First-principles data

r2SCAN+rVV10 predicts that Cd2Hg2ZnS5 in R3m has a formation energy from the elements of -0.62 eV atom⁻¹. PBEsol predicts that nickel monoboride in Pnma has a S-wave velocity of the polycrystalline material of 4.058 km s⁻¹ and a Debye temperature from elastic constants of 679.4 K. PBEsol gives Ga3AlP3N in Pmm2 an electronic density of states near the Fermi level (within about 0.4 eV) of 0.024 states/eV per atom and a largest normal-mode wavenumber at the simulation cell's Brillouin-zone center of 519.5 1/cm. HSE06 gives NbRuIrCo in Pmmm (at 6 GPa) a lowest zone-center optical phonon frequency (negative if imaginary) of 158.8 1/cm. PBEsol+DMFT predicts that Nb4SiC2Sb in P-6m2 has a largest long-lived d-shell local moment in the paramagnetic state of 0.100 μB, a largest unscreened (instantaneous) d-shell local moment of 1.704 μB and a quasiparticle mass enhancement factor m*/mb of 1.071. HSE06 predicts that ZrRuFePb in F-43m (remark: doubtful) has a calculated minimum direct band gap of 0.989 eV. revM06 predicts that copper(III) fluoride in C2/m (-1.6% biaxial strain in the (001) plane) has a calculated bandgap of 5.76 eV. PBEsol predicts that V2Os3 in I4/mmm has an electronic density of states near the Fermi level (within about 0.4 eV) of 0.848 states/eV per atom and a largest normal-mode wavenumber at the simulation cell's Brillouin-zone center of 292.1 1/cm. r2SCAN predicts that Al5PAs2Sb2 in Imm2 has a formation energy from the elements of -0.46 eV atom⁻¹. LDA predicts that La2Au in Fm-3m has a formation energy from the elements of -0.36 eV atom⁻¹. PBEsol gives Sn3SiGe4 in Amm2 (remark: without LO-TO splitting) a maximum zone-center phonon frequency (no LO-TO splitting) of 332 1/cm. HSE06 gives AlGe2Sb in I-42d a formation energy from the elements of 0.01 eV atom⁻¹.